According to r2SCAN, interstitial O in V2N (P-31m) (under 1 bar each of H2O and H2, if no compound forms) (remark: not checked against measurements) has a log10 of the solubility in O atoms per host atom (400 °C) of -2.1 and a log10 of the solubility in O atoms per host atom (800 °C) of -2.0.

According to PBEsol on rescaled r2SCAN geometries, an O interstitial (O_i) in Mo2C (Pbcn) (in 1 bar H2O + 1 bar H2, provided no compound precipitates) (remark: not checked against measurements; the lowest interstitial has a host atom off its site, which may take a high barrier to reach; in the undisturbed crystal it would dissolve less, bind to vacancies more strongly and perhaps move faster) has a log10 of the solubility in O atoms per host atom (100 °C) of -30.9, a log10 of the solubility in O atoms per host atom (400 °C) of -18.2 and a log10 of the solubility in O atoms per host atom (800 °C) of -12.1.

According to RPBE on rescaled r2SCAN geometries, an O interstitial (O_i) in MoSi2 (I4/mmm) (in 1 bar H2O + 1 bar H2, provided no compound precipitates) (remark: not checked against measurements) has a log10 of the solubility in O atoms per host atom (100 °C) of -51.4, a log10 of the solubility in O atoms per host atom (400 °C) of -29.5 and a log10 of the solubility in O atoms per host atom (800 °C) of -19.1.

According to r2SCAN+rVV10 on rescaled r2SCAN geometries, an O interstitial (O_i) in NbSi2 (P6222) (P_O2 = 1 bar, solid solution only, compounds not considered) (remark: not checked against measurements; beyond the dilute limit, so only a formal value) has a log10 of the solubility in O atoms per host atom (100 °C) of 1.6 and a log10 of the solubility in O atoms per host atom (400 °C) of -1.2.